Computed values

crystal & symmetry & system & theory & remark & result \\
\hline
alpha-quartz SiO2 & P3221 & P on Si's site next to interstitial O, charge +1, C1 symmetry & PBEsol at r2SCAN's lattice & - & interatomic distance d_P–O from the defect P, averaged over 4 adjacent O atoms 1.546 Å; length of the defect's O-O bond 1.463 Å \\
surface reaction Al(N(CH3)2)Cl2(ads) → AlCl2(ads) + N(CH3)2(ads) on CoAl(110), Al/Co-terminated & - & - & rev-vdW-DF2 & - & transition-state Al–N bond length for the bond being broken 2.32 Å; ν‡ (magnitude of the imaginary frequency, fixed slab) 75 cm-1; q$_{Bader}$(ads) at the TS -0.15 e; ZPVE correction to the forward barrier height -0.05 eV \\
wurtzite GaN with Mg on 8.33% of the cation sites and Zr on 8.33% of the cation sites & - & stress-free, one quasi-random Ga40Mg4Zr4N48 cell & DFT-r2SCAN & not checked against measurements & c-axis longitudinal acoustic velocity with piezoelectric stiffening 7.60 km/s \\
bare TiC(100) & - & etch step HF(g) → F (on 1 Ti) + H (on 1 C) (HF breaking its H-F bond), 1.21 nm² cell & RPBE//r2SCAN+rVV10 & not checked against measurements & binding energy of the reactant on the surface before reaction (negative if bound) -0.15 eV; ΔE from the separated reactants to the product -0.74 eV \\
the gas-phase reaction BiH2Cl → BiH + HCl & - & - & ωB97M-V//PBE0-D3(BJ) & not checked against measurements; spin-orbit coupling is treated only roughly & enthalpy of reaction at 298 K 70.5 kJ mol⁻¹; ΔG (298 K, 1 bar) 37 kJ mol⁻¹; ΔG (500 K, 1 bar) 14 kJ mol⁻¹; ΔG (700 K, 1 bar) -9 kJ mol⁻¹ \\
AlN & - & B$_{Al}$-V$_{Al}$ complex, lowest-energy configuration for each charge state & DFT-HSE06 & not checked against measurements & hydrostatic strain-induced shift in formation energy for charge state q = -1 at ΔV/V = -1.5%, with E$_F$ at the valence band maximum -138 meV; hydrostatic strain-induced shift in formation energy for charge state q = -1 at ΔV/V = +1.5%, with E$_F$ at the valence band maximum 116 meV; E$_{form}$(ε$_{biax}$ = -2%) − E$_{form}$(ε$_{biax}$ = 0), (001) plane, q = -1, E$_F$ = E$_V$ -25 meV; E$_{form}$(ε$_{biax}$ = +2%) − E$_{form}$(ε$_{biax}$ = 0), (001) plane, q = -1, E$_F$ = E$_V$ -124 meV; formation enthalpy change of the defect in charge state -1 with uniaxial loading along [100] to -1% strain, preferred orientation, Fermi energy at the valence-band edge -18 meV; formation enthalpy change of the defect in charge state -1 with uniaxial loading along [100] to +1% strain, preferred orientation, Fermi energy at the valence-band edge -46 meV \\
fcc Ir(111) with one surface Ir vacancy per cell & - & 102 Å² surface cell & LAK + Boltzmann transport & the same calculation in r2SCAN missed its lab check & diffuse scattering fraction 1 - p (0 for specular scattering) 0.686; one surface's contribution to (ρ − ρ$_0$)d in a thick film 4.06 μΩ cm nm; diffuse scattering cross-section per defect, σ$_{diff}$ 21.3 Å²; Δ(ρt)/n$_d$ with n$_d$ in nm⁻² (clean surface as reference) 1.26 μΩ cm nm \\
clean silver (111) surface & - & ordered monolayer of the thiol C6H6S (R-SH → RS* + ½ H2, R = phenyl), molecular coverage 3.47 nm⁻², 1 per periodic cell & r2SCAN+rVV10 on rev-vdW-DF2 geometries & this kind of calculation missed its lab check; without the metal adatoms that real thiolates bind; such changes were mostly too negative & work function change upon coating -0.29 eV \\
Al-terminated CsCl-type NiAl(100) under a thin melt-quenched TaN layer & - & layer areal density 44 atoms/nm², average of 2 samples, 131 Å² in-plane cell & LAK + Boltzmann transport & the same calculation in r2SCAN missed its lab check on pure metals; a learned potential made the layer & diffuse scattering fraction 1 - p (0 for specular scattering) 0.756; one surface's contribution to (ρ − ρ$_0$)d in a thick film 8.53 μΩ cm nm \\
Si & Fd-3m & in shear on (110) along [001], other stresses relaxed & RPBE & the same calculation in r2SCAN missed its lab check & ideal shear strength (ISS) taken as the first peak in true stress 16.4 GPa \\
electron-induced dipolar dissociation of gaseous TiCl(NH$_2$)$_3$ into Cl⁻ and Ti(NH$_2$)$_3$⁺ & - & - & r2SCAN-D4//ωB97X-D3(BJ) & not checked against measurements & thermodynamic threshold energy at 0 K 7.34 eV \\
WC & P$\bar{6}$m2, #187 & freestanding 2.98-nm-thick (0001)-oriented thin film, 21 atomic layers thick, W-terminated top and bottom, current in the [11$\bar{2}$0] direction at 300 K & RPBE on rescaled r2SCAN geometries & not checked against measurements & ballistic electrical conductance per unit width with a rigid -0.2 eV shift of the Fermi level 15.6 G₀/nm; ballistic electrical conductance per unit width with a rigid -0.1 eV shift of the Fermi level 14.2 G₀/nm; ballistic electrical conductance per unit width with a rigid +0.1 eV shift of the Fermi level 10.4 G₀/nm; ballistic electrical conductance per unit width with a rigid +0.2 eV shift of the Fermi level 9.24 G₀/nm \\
bare Ru(0001) surface & - & N atom (in C2H6N; bonded to 2 C, and to 2 Ru of the surface) of reacted Ta(NMe2)5 (split into C8H24N4Ta (on Ru) and C2H6N (on Ru)), adsorbed at an areal density of 0.99/nm² & RPBE ΔSCF on r2SCAN+rVV10 geometries & not checked against measurements; other products may be lower & ΔE$_B$(N 1s) relative to the site-averaged E$_B$ of N bound to 2 C and Ta in PDMAT vapor, after adding the adsorbate-free surface's work function 0.64 eV \\
InGaZnO$_4$ & P2/m, #10 & N$_{O}$-V$_{O}$ complex, ordered cations, at the O sites with nearest neighbours 2 Ga + 2 Zn (d$_{avg}$ = 1.99 Å) and 2 Ga + 2 Zn (d$_{avg}$ = 1.99 Å), spin moment 1 μB in the +2 charge state and 0 μB in the +1 charge state, with the +2 state in a metastable geometry & r2SCAN + one-dimensional multiphonon theory with HSE06 coupling & the pair isn't bound at some charges; one charge would lose its carrier to a band; such values missed their lab check badly, and real capture can be far faster & direct nonradiative multiphonon hole capture cross section at T = 300 K, initial charge state +1 9.3e-23 cm² \\
the aqueous cleavage of the Si-H bond of Si(GeH3)F2-H (a cluster model of SiGe) by OH⁻ & - & 3 further explicit waters, etchant at 1 mol/L, associative path & LC-ωPBE-D3(BJ)/SMD//B3LYP-D4 & this method missed its lab check; in ωB97M-V/SMD it lies below a neighboring minimum, so is no barrier from that side & Gibbs free energy of TS3 (2 H transfers) relative to the separated reactants at 25 °C 18.1 kJ mol⁻¹ \\
bare Mo(110) & - & surface Mo atom (bonded to H and 10 Mo, and to C and Co of the adsorbate; 0.1 Å above the adsorbate-free surface's top heavy atom) beside intact adsorbed CoCp2, coverage 0.89 per nm² & r2SCAN on r2SCAN+rVV10 geometries & partly dissociated, with a bond stretched by over 18% & atoms-in-molecules (AIM) charge on Mo in the ground state 0.22 e; Mo Bader charge (core-hole state, incl. hole charge) -0.23 e \\
layer of adsorbed CH$_3$O on silicon-terminated Mo$_5$Si$_3$ (110) & - & periodic surface cell of 1.01 square nanometres & rev-vdW-DF2 & the surface itself rearranges; at best metastable in rev-vdW-DF2 & work function of the adsorbate-covered surface at 11.9 per nm² 2.59 eV; Bader net charge per adsorbed species (mean) at 11.9/nm² -0.76 e \\
C & Fd$\bar{3}$m, #227 & O$_{C}$ defect, charge-neutral, N↑ − N↓ = 2 & DFT-PBEsol & from a small supercell, whose images affect the defect strongly & nearest-neighbor O–C distance (2 C atoms) 1.43 Å; stretching force constant between oxygen and each of its 2 nearest carbon atoms 13.8 eV/Å²; distance from O to each of its 3rd to 4th closest C neighbors 2.00 Å; O–C bond-stretching force constant k (3rd–4th closest C atoms) 5.8 eV/Å² \\
dissociation of adsorbed SiBrI into adsorbed SiBr and I on Si/Ti-terminated C54 TiSi$_2$(131) (a < b < c setting) & - & - & rev-vdW-DF2 & not checked against measurements; a bond is so stretched that an adsorbate may be little more than its pieces & reaction energy with each species adsorbed separately 0.34 eV \\
Lu$_2$Ni$_2$In & P4/mbm, #127 & structure optimized with r2SCAN & PBEsol + Boltzmann transport with a constant relaxation time & the same calculation in r2SCAN missed its lab check on Hall coefficients for a constant mean free path & ordinary low-field Hall coefficient R$_H$ for B ∥ a at 295 K (negative for electrons) -1.45 ×10⁻¹⁰ m³/C; R$_H$ (ordinary, B → 0, B ∥ c, T = 295 K, negative if electron-like) -1.93 ×10⁻¹⁰ m³/C; orientationally averaged weak-field ordinary Hall coefficient at 295 K -1.61 ×10⁻¹⁰ m³/C \\
reaction Al(iPr-amd)Cl2* → Al(iPr-amd)Cl* + Cl* on Al-terminated θ-CuAl2(001) & - & iPr-amd: N,N'-diisopropylacetamidinate & RPBE//rev-vdW-DF2 & - & TS energy vs. gas-phase reactant 1.29 eV \\
hydroxylated α-Al$_2$O$_3$(0001) surface with 15.3 bridging OH groups per nm² & - & band of the O-H stretch of weakly hydrogen-bonded OH bonded to two Al (mixed with the O-H stretch of hydrogen-bonded OH bonded to two Al; one mode per cell) at the reacting site before the step O-H* + O-MoF5* → (O)2MoF4* + HF (earlier: MoF6 binds at O-H and loses F as HF), slab model with a cell area of 1.4 nm² & DFT-PBEsol & not checked against measurements & per-cell infrared absorption intensity for light polarized normal to the surface 16 km/mol \\
amorphous Si3N4 with 4.3 NH2 and 4.3 NH per nm² & - & reaction N-H* + MoCp2H2 → N-MoH2(C5H5)* + CpH (MoCp2H2 = bis(cyclopentadienyl)dihydridomolybdenum), 1.16 nm² cell, gas at 10 Pa & transition-state theory on rev-vdW-DF2//r2SCAN+rVV10 & this method missed its lab check on sticking probabilities; its edge-sharing tetrahedra may be unusually reactive; one patch of a glass that a learned potential made; the slab has a lower form & Arrhenius activation energy referenced to the adsorbed state at 250 °C 1.97 eV; lg(k/s⁻¹) for the reaction starting from the adsorbed state, 250 °C -7.3; lg(k$_{rev}$/s⁻¹), T = 250 °C 6.3; log10 of the reactive uptake coefficient at 250 °C -18.3 \\
reaction Ti(N(CH3)2)Cl* → TiCl* + N(CH3)2* on Al-terminated γ-TiAl(110) & - & - & RPBE//rev-vdW-DF2 & this method puts whole depositions too far uphill; may include the slab's own magnetism & reaction energy with each species adsorbed separately 0.61 eV \\
gas-phase dissociative electron attachment e⁻ + HfCpMe2 → HfMe2⁻ + Cp & - & - & CCSD(T)//ωB97X-D3(BJ) & not checked against measurements & thermodynamic threshold energy at 0 K 3.99 eV \\
pristine W(110) & - & reaction [C4H7O]* + Mo(NtBu)2(NMe2)2 → NMe2* + [C4H7O]Mo(NtBu)2(NMe2)* (Mo(NtBu)2(NMe2)2 = bis(tert-butylimido)bis(dimethylamido)molybdenum) at a full inhibitor layer of butanal (bound by butanal → C4H7O* + ½ H2; 4.0 per nm²), 1.48 nm² periodic slab model & r2SCAN+rVV10 & not checked against measurements; a higher saddle may lie on the way; the top may be a constrained point on the way into the layer & E$_{TS}$ − E(separated reactants) 2.85 eV; activation energy from the adsorbed state 3.58 eV \\
intermediate minimum on the potential energy surface for the gas-phase ligand exchange NbF$_5$ + AlI$_3$ → NbF$_4$I + AlFI$_2$ & - & singlet, both breaking and forming bonds present & PW6B95-D3(BJ)//ωB97X-D3(BJ) & not checked against measurements & enthalpy relative to the separated reactants at 298 K -103.2 kJ mol⁻¹ \\
the reaction CH2NH* → CH2N* + H* on Si-terminated tetragonal WSi2(112) & - & - & harmonic transition-state theory on r2SCAN+rVV10//rev-vdW-DF2 & the same calculation in rev-vdW-DF2 missed its lab check on barriers & log10 of the rate constant of the forward reaction in s⁻¹ at 200 °C -0.2; log10 of the rate constant of the forward reaction in s⁻¹ at 300 °C 2.1; log10 of the rate constant of the forward reaction in s⁻¹ at 400 °C 3.7; 300 °C reverse rate constant per site at unit coverages, log10(k/s⁻¹) -1.2; reactive sticking coefficient at 300 °C (log10) 0.0 \\
vitreous Si$_4$O$_5$N$_2$ & - & reaction Si-O + H2O → Si-OH + H-O of one molecule with one Si-O bond, one typical site, d(Si–O) = 1.62 Å, ∠Si–O–Si = 128°, attacked Si coordination 4 O, leaving O coordination 2 Si, molecule not yet present & r2SCAN+rVV10 & a learned potential made the glass & Bader effective charge of the Si being attacked 3.26 e; partial charge (Bader) on the leaving O -1.62 e \\
zinc-blende InP & F-43m & Ge on In's site next to a vacancy of In, in the lowest form on its migration path & DFT-PBEsol & the same calculation in r2SCAN missed its lab check & lowest eigenvalue of the elastic dipole tensor in charge state -2, with the Fermi level at the VBM (positive for lattice expansion) -16.8 eV; intermediate principal value of the elastic dipole tensor (positive = expansive) for charge state -2, Fermi level at the VBM -16.5 eV; P$_{max}$(q = -2, E$_F$ = E$_{VBM}$), largest eigenvalue of the elastic dipole tensor (positive = expansion) -14.5 eV \\
gas-phase reaction AlBr2I → AlBr2 + I & - & - & ωB97M(2)//PBE0-D3(BJ) & not checked against measurements & enthalpy of reaction at 298 K 329.2 kJ mol⁻¹ \\
gas-phase dissociation SiPhCl3⁻ → SiPhCl2⁻ + Cl & - & - & ωB97M-V//ωB97X-D3(BJ) & not checked against measurements & energy of dissociation at 0 K 2.71 eV \\